With ωB97X-D3(BJ), we obtain for gaseous MoCl5(OH)⁻ (doublet, anion of: pentachloro(hydroxo)molybdenum) a largest Cl–Mo–O bond angle of 161 °.